Simulation summary

Within HSE06, substitutional Al on the Fe site (AlFe) in rhombohedral triiron tetraselenide (Fe3Se4) (R-3, no. 148) (1 in 12) is found to have a net spin moment of the cell of 25 μB and a largest spin moment on one atom of 2.772 μB. orthorhombic Ge3NiRu3Zr2 (Amm2, no. 38) was studied in PET-OMat-S (machine-learned potential), where its elastic Debye temperature equals 350.1 K. Within N12, orthorhombic ordered Sn0.6Ge0.4 (Imm2, no. 44) is found to have a density of states within about 0.4 eV of the Fermi level of 0.107 states/eV per atom. Within MS1, the orthorhombic PdScY(001) surface (Pnma, no. 62) (4.2 Å film) is found to have a work function of 2.52 eV. Within r2SCAN, a neutral Se vacancy (site 3 of 5) in Hf3Sn2S5Se5 (P3m1) (45-atom cell) (remark: doubtful: the moment doesn't fit the electron count, so bands are partly filled on this k-mesh) is found to have a net spin moment of the cell of 1.823 μB and a largest spin moment on one atom of 0.266 μB. Within PBEsol, the (100) surface of Hf3CSb (Cmcm) (7.0 Å film) is found to have a surface energy of 2.30 J/m2. The (100) surface of Rb2N3I (P4/mbm) (15.5 Å film) was studied in PET-OMAD-S (machine-learned potential), where its surface energy equals 0.15 J/m2. Within PBEsol, tetragonal BaSe2Te (P4mm, no. 99) is found to have a formation energy of -1.07 eV/atom. monoclinic Ba2S2Se2Si (P2_1/m, no. 11) was studied in HSE06, where its theoretical band gap equals 3.50 eV. Substitutional Se on the Br site (SeBr) in rhombohedral Br3KSr (R-3, no. 148) (16.7% Se) was studied in WC, where its net spin moment of the cell equals 1 μB and its largest spin moment on one atom equals 0.360 μB. Within LDA, neutral interstitial Ge (Ge_i) in monoclinic ordered Sn0.5Ge0.5Se2 (Pc, no. 7) (36-atom cell, from the pure elements) (remark: doubtful: it includes the strain energy of another functional's geometry) is found to have a formation energy of 0.39 eV. Within HSE06, substitutional S on the O site (SO) (site 1 of 9) in breyite (calcium metasilicate) (1 in 36) is found to have a theoretical widest gap near the Fermi level of 5.653 eV and a theoretical gap between filled and empty levels of 5.653 eV. Within PBEsol, tetragonal ordered Hf0.5Zr0.5SnS4 (I-4m2, no. 119) is found to have a formation energy of -0.86 eV/atom. Within LDA, substitutional S on the Se site (SSe) (site 4 of 8) in trigonal ordered Cd0.5Hg0.125Zn0.375Se (P3m1, no. 156) (1 in 24) (remark: doubtful: it includes the strain energy of another functional's geometry) is found to have a substitution energy of -0.38 eV. Within LDA, CsRbNa2Cu2P2 (Pm) is found to have a formation energy of -0.33 eV/atom. Within HSE06, tetragonal B2BaRh2 (I4/mmm, no. 139) (remark: doubtful: it includes the strain energy of another functional's geometry) is found to have a formation energy of -0.63 eV/atom.